Computed values

[r2SCAN+SOC] WC-type hafnium monosulfide (11-20), thickness t = 10.1 Å: WF = 3.60 eV
[HSE06] chalcopyrite-type CuPN2, Hf substitutional on Cu, 1 out of 10 (remark: doubtful: it includes the strain energy of another functional's geometry): ΔE_sub = 3.54 eV
[r2SCAN] K4NaAt5 (R-3m), (11-20) surface, 7.5 Å film: calculated energy gap = 3.24 eV
[r2SCAN+D3(BJ)] Hf3Zr2S5Se5 (Cm), sheet, 2 layers: valence band maximum below the vacuum level = 6.10 eV
[r2SCAN] TaRh8 (100) (I4/mmm), thickness t = 8.1 Å: average nearest-neighbor distance = 2.609 Å, vertical distance between the film's topmost and bottommost nuclei = 6.637 Å, minimum interatomic distance = 2.581 Å
[r2SCAN] ilmenite-type nickel titanium trioxide, Hf substitutional on Ti, 1 out of 8 (remark: not the ground state): total magnetic moment per cell = 16 Bohr magnetons, maximum spin magnetic moment on a single atom = 1.662 Bohr magnetons
[r2SCAN] CuF3 (Im-3), neutral F vacancy, 32-atom cell: average DOS within approximately ±0.4 eV of the Fermi level = 0.392 states/eV per atom
[WC] Pd2AgSb (110) (Fm-3m), thickness t = 11.4 Å (remark: doubtful: it includes the strain energy of another functional's geometry): surface energy = 0.97 J m⁻²
[PBEsol] Bi2Sb2S3Te3, sheet: valence band maximum below the vacuum level = 5.08 eV
[MACE-MPA-0 (machine-learned potential)] SrOsO3 (001) (C2/m), thickness t = 8.2 Å: surface energy = 1.10 J m⁻²
[LDA] Cu2Sn (P4/nmm) (remark: doubtful): average DOS within approximately ±0.4 eV of the Fermi level = 0.314 states/eV per atom
[r2SCAN] AuCu2Zn (Pmm2), In substitutional on Zn, 1 out of 8: average DOS within approximately ±0.4 eV of the Fermi level = 0.281 states/eV per atom
[r2SCAN] Pd9Sn2Bi (P4/mmm): average DOS within approximately ±0.4 eV of the Fermi level = 0.338 states/eV per atom
[HSE06] Pb2CdSnSe4 (R3m): calculated energy gap = 0.67 eV
[PBE0] Ba2ThAg2Se5 (C2/m): calculated max. energy gap near EF = 2.480 eV, calculated E_LUMO − E_HOMO = 2.480 eV
[r2SCAN] DyNiIn2 (Cmcm) (remark: doubtful: it includes the strain energy of another functional's geometry): formation energy per atom = -0.52 eV per atom
[r2SCAN] YPdGa (001) (Pnma), thickness t = 7.5 Å: average DOS within approximately ±0.2 eV of the Fermi level = 0.682 states/eV per atom
[HSE06] LiGaSi2O6 (001) (C2/c), thickness t = 9.9 Å: surface energy = 1.38 J m⁻²
[HSEsol+SOC] SrAg5In, (100)-cut slab, thickness ~7 Å, Li replacing the outermost Ag atoms: calculated energy gap = 0.00 eV
[vdW-DF-C09] trirutile zinc tantalate, Ge substitutional on Zn, 1 out of 4 (remark: doubtful: it includes the strain energy of another functional's geometry): ΔE_sub = 1.65 eV
[N12] Hf4C3 (10-11) (R-3m), thickness t = 14.1 Å (remark: doubtful: it includes the strain energy of another functional's geometry): surface energy = 3.41 J m⁻²
[LDA] In3Ga3Al2As8 (R3m), neutral Al-on-In antisite (site 1 of 3), 64-atom supercell, elemental reference states (remark: doubtful: it includes the strain energy of another functional's geometry): E_form = -0.59 eV
[PBEsol] Ba3Cr2O8 (barium chromate(V)) (R-3m), Mn substitutional on Cr, 1 out of 4: lattice constant a = 5.677 Å, c = 21.22 Å, doped-site bond distance d_avg, averaged over the 4 nearest neighbours = 1.689 Å, volume change per atom = -0.193 %
[HSE12s] RuNi2Cu2Al5, (110) film, about 8 Å thick (on the ordered crystal's own axes), with Pt for the outermost Al: calculated energy gap = 0.00 eV